| crystal | symmetry | case | experiment | method | remark | result |
|---|---|---|---|---|---|---|
| LaTe3 | Cmcm | - | - | phonons alone in PBEsol, at 300 K | - | electron MFP at room temperature 6.6 nm |
| h-MgO | - | - | MgO (cubic, Fm-3m): bulk modulus 160 GPa | r2SCAN, Reuss's bound at 300 K | - | bulk modulus in the Reuss approximation at room temperature from the r2SCAN meta-GGA 131.0 GPa |
| Y4TaN5 | C2/m | - | - | r2SCAN, from the optical spectrum | - | free-carrier plasma frequency ω_p 4.45 eV |
| Cs5SiBiAs2 | P2_1/m | - | - | r²SCAN | - | E_form -0.5 eV/atom |
| NaTl2BiF6 | C2/c | element: F | - | r2SCAN, harmonic | - | r2SCAN wavenumber of the lowest Γ-point optical phonon (negative when imaginary) 35 cm-1; highest zone-centre mode frequency from r²SCAN, neglecting LO–TO splitting 439 cm-1; r2SCAN minimum phonon frequency ω_min over cell-doubling modes (< 0 if imaginary) 20 cm-1; largest imaginary phonon frequency (r2SCAN, given as negative, 0 if none) 0 cm-1; upper limit of the r2SCAN phonon spectrum 453 cm-1; centre of gravity of the r²SCAN vibrational density of states 163 cm-1 |
| GaAlO3 | Pna2_1 | - | - | r2SCAN, of the electrons alone, at long wavelengths | - | birefringence 0.013; n 1.850 |
| ordered Hf0.75Zr0.25C | Pm-3m | - | - | isotropic Eliashberg theory in r2SCAN | - | r2SCAN superconducting transition temperature from isotropic Eliashberg theory 0.0 K |
| YWB4 | Pbam | - | - | r2SCAN+rVV10 | - | magnetic moment 0.0 μB/atom |
| ZnIn4P4Te | R3m | - | - | r²SCAN | - | density ρ 4.85 g/cc; E_compound − E_competing phases 76 meV atom⁻¹; cohesive energy 3.03 eV/atom |
| NaLiTe6 | P3m1 | (01-12) surface | - | r2SCAN+rVV10 | - | γ_surf 0.4 J m⁻² |
| Nd3Th | R-3m | - | - | isotropic Eliashberg theory in r2SCAN | - | superconducting transition temperature from isotropic Eliashberg theory 6.1 K |
| ZnAlAsSe | R3m | - | - | r²SCAN | - | E_form -0.7 eV/atom |
| SrPtO3 | Cmcm | - | - | r²SCAN | - | compression modulus 163 GPa |
| Zn4Be3Si3O13 | P-43n | - | - | r²SCAN | - | density ρ 3.88 g/cc; E_compound − E_competing phases 20 meV atom⁻¹; cohesive energy 5.50 eV/atom |
| TaMnCo2 | Fm-3m | - | - | r²SCAN | - | compression modulus 204 GPa |
| Cu2Hg3Ga2S2Cl6 | P-1 | - | - | HSEsol | - | magnetic moment 0.0 μB/atom |
| Li2Ni3Co3TiO9 | P31m | (11-21) surface | - | r²SCAN | may be polar | γ_surf 1.2 J m⁻² |
| SrLa2Nb2WO12 | C2/c | - | - | r²SCAN | - | atomic volume 14 Å3/atom |
| GdScS3 | Pnma | - | - | Meep, on r2SCAN with the gap of HSE06 | - | WGP extinction ratio at 193 nm 31.7 dB; WGP transmission T (λ = 193 nm) 26 % |
| La3Ti2Ge4N11 | Pc | - | - | r²SCAN | - | calculated energy gap 3.0 eV |
| GaI | Cmcm | - | - | r2SCAN+rVV10 | - | atomic volume 35 Å3/atom |
| Sc2WO6 | P2/c | - | - | r2SCANh | - | calculated direct band gap 3.82 eV; density ρ 6.08 g/cc |
| Si2B7P7 | R3m | (20-25) slab | - | r²SCAN | may be polar | γ_surf 1.9 J m⁻² |
| Pt12Ga3Sb | P4/mmm | - | - | r²SCAN | - | atomic volume 15 Å3/atom |